4H-SiC (P63mc), Zn_Si, 4H polytype, hexagonal (h) Si site, neutral, 2 unpaired electrons, 1e20 defects/cm³, averaged over directions by r²SCAN + T-matrix and Boltzmann transport (remark: this method missed its lab check; leaves out scattering by the defect's spin or reorientation; rough, as its electronic state depends on the k-points) -> lattice thermal conductivity κ_L at 200 K 289 W/mK, lattice thermal conductivity κ_L at 400 K 127 W/mK, lattice thermal conductivity κ_L at 600 K 87.6 W/mK
C (Fd-3m), Cl on C's site, charge -1, 2 unpaired electrons, no free-carrier scattering, 1e20 defects/cm³ by PBEsol (partly with r²SCAN force constants) + T-matrix and Boltzmann transport (remark: the same calculation in r2SCAN missed its lab check on dopants that give free carriers; leaves out scattering by the defect's spin or reorientation; from a small supercell, whose images affect the defect strongly; the force constants are rough) -> lattice thermal conductivity κ_L at 200 K 1060 W/mK, lattice thermal conductivity κ_L at 400 K 433 W/mK, lattice thermal conductivity κ_L at 600 K 364 W/mK
BN (F-43m), As_B, neutral, 1e20 defects/cm³ by PBEsol (partly with r²SCAN force constants) + T-matrix and Boltzmann transport (remark: the same calculation in r2SCAN missed its lab check; from a small supercell, whose images affect the defect strongly) -> lattice thermal conductivity κ_L at 200 K 423 W/mK, lattice thermal conductivity κ_L at 400 K 238 W/mK, lattice thermal conductivity κ_L at 600 K 208 W/mK
w-AlN, Ru_Al, charge +1, no free-carrier scattering, 1e20 defects/cm³, averaged over directions by PBEsol (partly with r²SCAN force constants) + T-matrix and Boltzmann transport (remark: the same calculation in r2SCAN missed its lab check on dopants that give free carriers; the defect's scattering is probably a little low; from a small supercell, whose images affect the defect strongly) -> lattice thermal conductivity κ_L at 200 K 156 W/mK, lattice thermal conductivity κ_L at 400 K 94.7 W/mK, lattice thermal conductivity κ_L at 600 K 69.2 W/mK
periclase (MgO), Au_Mg, charge +1, 2 unpaired electrons, no free-carrier scattering, 1e20 defects/cm³ by PBEsol (partly with r²SCAN force constants) + T-matrix and Boltzmann transport (remark: the same calculation in r2SCAN missed its lab check on dopants that give free carriers; the defect's scattering is probably a little low; leaves out scattering by the defect's spin or reorientation) -> lattice thermal conductivity κ_L at 200 K 49.7 W/mK, lattice thermal conductivity κ_L at 400 K 29.2 W/mK, lattice thermal conductivity κ_L at 600 K 19.7 W/mK
β-Si3N4, Au_Si, charge -3, Au relaxed off the site, no free-carrier scattering, 1e20 defects/cm³, averaged over directions by HSE06 (partly with r²SCAN force constants) + T-matrix and Boltzmann transport (remark: the same calculation in r2SCAN missed its lab check on dopants that give free carriers; the defect's scattering is probably a little low; this method makes the pure crystal's conductivity far too high) -> lattice thermal conductivity κ_L at 200 K 50.3 W/mK, lattice thermal conductivity κ_L at 400 K 38.8 W/mK, lattice thermal conductivity κ_L at 600 K 31.8 W/mK
ZnInGaO4 (R3m), H_i, ordered model, charge +1, no free-carrier scattering, 1e20 defects/cm³, averaged over directions by HSE06 (partly with r²SCAN force constants) + T-matrix and Boltzmann transport (remark: the same calculation in r2SCAN missed its lab check on dopants that give free carriers; the defect's scattering is probably a little low; the real, disordered material conducts heat much less well; rough, as an atom is too loosely held to be harmonic) -> lattice thermal conductivity κ_L at 200 K 30.0 W/mK, lattice thermal conductivity κ_L at 400 K 14.3 W/mK, lattice thermal conductivity κ_L at 600 K 9.51 W/mK
zinc-blende GeSi (F-43m), P_Ge, ordered model, charge +1, no free-carrier scattering, 1e20 defects/cm³ by PBEsol (partly with r²SCAN force constants) + T-matrix and Boltzmann transport (remark: the same calculation in r2SCAN missed its lab check on dopants that give free carriers; the real, disordered material conducts heat much less well) -> lattice thermal conductivity κ_L at 200 K 118 W/mK, lattice thermal conductivity κ_L at 400 K 60.0 W/mK, lattice thermal conductivity κ_L at 600 K 40.0 W/mK
α-Ge, Mo_Ge, neutral, 2 unpaired electrons, 1e20 defects/cm³ by PBEsol (partly with r²SCAN force constants) + T-matrix and Boltzmann transport (remark: the same calculation in r2SCAN missed its lab check; leaves out scattering by the defect's spin or reorientation; from a small supercell, whose images affect the defect strongly; the host's gap nearly or wholly closes in this functional) -> lattice thermal conductivity κ_L at 200 K 44.3 W/mK, lattice thermal conductivity κ_L at 400 K 24.3 W/mK, lattice thermal conductivity κ_L at 600 K 16.6 W/mK